Calculated properties

Crystal; Symmetry; Method; DOS within ~0.2 eV of EF [states/eV per atom]
Ag3CuLaSi2; Amm2; vdW-DF-C09; 0.321